titanium(III) oxychloride (TiOCl) (#59), 2D sheet, layer count 1 by r²SCAN+D3(BJ) (remark: doubtful: the k-mesh, or the interpolation on it, may be too coarse) -> average nearest-neighbour interatomic distance 2.121 Å, thickness between the outermost atoms 5.009 Å, length of lattice vector a 3.229 Å, unit-cell edge length b 3.954 Å
NaCl-type zinc telluride by r²SCAN -> length of lattice vector a 5.727 Å, crystallographic density Dx 6.824 g/cm3, average nearest-neighbour interatomic distance 2.863 Å, average distance between Zn and its 6 nearest neighbours 2.863 Å; vs experiment: ZnTe (cubic, F-43m): density 5.72 g/cm³ (298 K)
Ga2CO (#160), F_O, 1 in every 7 substituted by GGA-PBEsol -> length of lattice vector a 3.327 Å, c-axis length 15.78 Å, mean distance between the dopant and its 4 nearest neighbours 2.260 Å, change in cell volume per atom 2.221 %
PtNiSi (#119) by PET-OMat-S (machine-learned potential) -> bulk modulus B 183 GPa
ZnCd2F2Br4 (#139) by PET-MAD-S 1.6 (machine-learned potential) -> VRH shear modulus G 9.71 GPa, Young's modulus E in the Hill approximation 26.46 GPa, elastic constant C11 47.11 GPa, elastic constant C12 23.17 GPa, elastic constant C13 13.29 GPa, elastic constant C33 104.2 GPa
tetragonal zirconia, Ti_Zr, 1 in every 8 substituted by GGA-PBEsol -> mean distance between the dopant and its 4 nearest neighbours 1.876 Å, change in cell volume per atom -1.744 %
BiSb3Se6, Cd_Sb (site 1 of 3) in a sheet, 1 in every 6 substituted by MACE-MPA-0 (machine-learned potential) -> ΔE_sub -0.51 eV
(110) AlCu surface (#123), d_slab = 10.0 Å by GGA-PBEsol -> DOS near EF (about ±0.2 eV) 0.290 states/eV per atom
CaNi2Si (#194), Zn_Ni, 1 in every 16 substituted by PW91 (remark: doubtful: it includes the strain energy of another functional's geometry) -> ΔE_sub 0.42 eV
(11-20) SnGe3 surface (#160), 4.2 Å thick hydrogen-passivated film by r²SCAN -> surface energy referenced to the bulk and molecular H2 0.328 J m⁻²
MgScB4 (#47), neutral B_i, 24-atom simulation cell, with respect to the elemental phases by GGA-PBEsol -> ΔEf 3.42 eV
(110) BaCa surface (#221), d_slab = 13.1 Å by GGA-PBEsol -> DOS near EF (about ±0.2 eV) 1.680 states/eV per atom